First-principles data

crystal	system	method	remark	energy relative to the wurtzite phase [meV per formula unit]
zincblende Al0.67Sc0.33N with 8.33% of the cations replaced by Zn and 8.33% of the anions by O	zero stress, one Al28Sc16Zn4N44O4 special quasirandom structure (SQS)	HSE06 on r2SCAN+rVV10 geometries	not checked against measurements	109.3
rs-Al0.75Sc0.25N with 2.08 cation% Zn and 2.08 cation% Hf	zero stress, one Al34Sc12HfZnN48 special quasirandom structure (SQS)	r²SCAN	the same calculation in r2SCAN+rVV10 missed its lab check	206.4
Mg-Zr codoped zincblende AlN with 25% and 25% of the cations replaced, respectively	zero stress, one Al24Mg12Zr12N48 special quasirandom structure (SQS)	PBEsol	not checked against measurements	165.4
Sr-Hf codoped zincblende GaN with 12.5% and 12.5% of the cations replaced, respectively	zero stress, one Ga36Sr6Hf6N48 special quasirandom structure (SQS)	r2SCAN+rVV10	not checked against measurements; sensitive to the k-mesh or electronic state	40.3
rock salt AlN with C on 2.08% of the anion sites and O on 2.08% of the anion sites	stress-free, Al48CN46O cell	LDA	the same calculation in r2SCAN+rVV10 missed its lab check	189.7
layered hexagonal (held flat) AlN with Be on 4.17% of the cation sites and Zr on 4.17% of the cation sites	stress-free, one quasi-random Al44Be2Zr2N48 cell	HSE06 on r2SCAN+rVV10 geometries	not checked against measurements	198.1
Be-Si codoped zincblende GaN with 8.33% and 8.33% of the cations replaced, respectively	zero stress, one Ga40Be4Si4N48 special quasirandom structure (SQS)	r2SCAN+rVV10	not checked against measurements	-10.0
zincblende Al0.75Sc0.25N with 8.33% of the cations replaced by Si and 8.33% of the anions by C	zero stress, one Al32Sc12Si4C4N44 special quasirandom structure (SQS)	PBEsol	not checked against measurements	96.6
rs-Al0.67Sc0.33N with 2.08 cation% Ca and 2.08 cation% Ti	zero stress, one Al30Sc16TiCaN48 special quasirandom structure (SQS)	r2SCAN+rVV10	this method missed its lab check	102.8
layered hexagonal (held flat) GaN with Zn on 8.33% of the cation sites and Sn on 8.33% of the cation sites	stress-free, one quasi-random Ga40Zn4Sn4N48 cell	r²SCAN	not checked against measurements	428.2
rs-GaN with 12.5 cation% Be and 12.5 cation% Ge	zero stress, one Ga36Be6Ge6N48 special quasirandom structure (SQS)	HSE06 on r2SCAN+rVV10 geometries	the same calculation in r2SCAN+rVV10 missed its lab check	912.4
Mg-W codoped zincblende AlN with 37.5% and 12.5% of the cations replaced, respectively	zero stress, one Al24Mg18W6N48 special quasirandom structure (SQS)	r²SCAN	not checked against measurements	1.6
rs-ZnO with 8.33 cation% Li and 8.33 cation% Sc	zero stress, one Zn40Li4Sc4O48 special quasirandom structure (SQS)	PBEsol	the same calculation in r2SCAN+rVV10 missed its lab check	104.6
rs-Al0.75Sc0.25N with 4.17 cation% Mg and 4.17 cation% Hf	zero stress, one Al32Sc12Hf2Mg2N48 special quasirandom structure (SQS)	HSE06 on r2SCAN+rVV10 geometries	the same calculation in r2SCAN+rVV10 missed its lab check	124.7
layered hexagonal ZnO, held flat, with Si substituted on 4.17% of cation sites and 4.17% of cation sites left vacant for charge compensation	zero stress, one Zn44Si2O48 special quasirandom structure (SQS)	LDA	not checked against measurements	104.5
zinc blende Al0.75Sc0.25N with C on 4.17% of the anion sites and O on 4.17% of the anion sites	stress-free, one quasi-random Al36Sc12C2N44O2 cell	r²SCAN	not checked against measurements	114.8
Be-Sn codoped zincblende AlN with 16.7% and 16.7% of the cations replaced, respectively	zero stress, one Al32Be8Sn8N48 special quasirandom structure (SQS)	HSE06 on r2SCAN+rVV10 geometries	not checked against measurements	12.8
rs-GaN with 16.7 cation% Mg and 16.7 cation% Ge	zero stress, one Ga32Mg8Ge8N48 special quasirandom structure (SQS)	LDA	the same calculation in r2SCAN+rVV10 missed its lab check	622.1
zinc blende Zn0.67Mg0.33O with Ga on 4.17% of the cation sites and compensating vacancies on 2.08% of the cation sites	stress-free, one quasi-random Zn29Mg16Ga2O48 cell	r²SCAN	not checked against measurements	35.5
rs-AlN with 8.33 cation% Ga and 8.33 cation% Gd	zero stress, one Al40Ga4Gd4N48 special quasirandom structure (SQS)	r²SCAN	the same calculation in r2SCAN+rVV10 missed its lab check	465.0
zinc blende BeO with Mg on 8.33% of the cation sites	stress-free, one quasi-random Be44Mg4O48 cell	r2SCAN+rVV10	not checked against measurements	22.1
zinc-blende-phase GaN alloyed with As on 4.17% of the anion sublattice	no external stress, supercell composition Ga48N46As2	PBEsol	not checked against measurements	13.7
zinc blende GaN with Be on 16.7% of the cation sites and Ge on 16.7% of the cation sites	stress-free, one quasi-random Ga32Be8Ge8N48 cell	HSE06 on r2SCAN+rVV10 geometries	not checked against measurements	-7.7
zinc blende AlN with Be on 4.17% of the cation sites and Ti on 4.17% of the cation sites	stress-free, one quasi-random Al44Be2Ti2N48 cell	HSE06 on r2SCAN+rVV10 geometries	not checked against measurements	61.9
ZB Zn0.67Mg0.33O containing germanium dopants on 4.17% of cation sites and compensating cation vacancies at a site fraction of 4.17%	zero stress, one Zn28Mg16Ge2O48 special quasirandom structure (SQS)	r²SCAN	not checked against measurements	43.3
rock salt AlN with Li on 2.08% of the cation sites and Ti on 4.17% of the cation sites	stress-free, one quasi-random Al45Ti2LiN48 cell	LDA	the same calculation in r2SCAN+rVV10 missed its lab check	141.8
zinc-blende-phase Zn0.67Mg0.33O alloyed with S on 8.33% of the anion sublattice	zero stress, one Zn32Mg16O44S4 special quasirandom structure (SQS)	LDA	not checked against measurements	21.8
layered hexagonal (held flat) AlN with Mg on 25% of the cation sites and Hf on 25% of the cation sites, with the dopants confined to every second basal plane	no external stress, supercell composition Al24Mg12Hf12N48	LDA	not checked against measurements	21.5
AlN in the flat-layer P6_3/mmc-type hexagonal structure (planarity imposed), with Mg on 25% and Ge on 25% of cation sites	zero stress, one Al24Mg12Ge12N48 special quasirandom structure (SQS)	LDA	not checked against measurements	230.4
rs-ZnO with 8.33 cation% Li and 8.33 cation% Al	zero stress, one Zn40Li4Al4O48 special quasirandom structure (SQS)	r2SCAN+rVV10	this method missed its lab check	81.0
GaN in the flat-layer P6_3/mmc-type hexagonal structure (planarity imposed), with Li on 2.08% and Ti on 4.17% of cation sites	zero stress, one Ga45Ti2LiN48 special quasirandom structure (SQS)	r²SCAN	not checked against measurements	425.2
Be-Ge codoped zincblende AlN with 25% and 25% of the cations replaced, respectively	zero stress, one Al24Be12Ge12N48 special quasirandom structure (SQS)	r²SCAN	not checked against measurements	15.6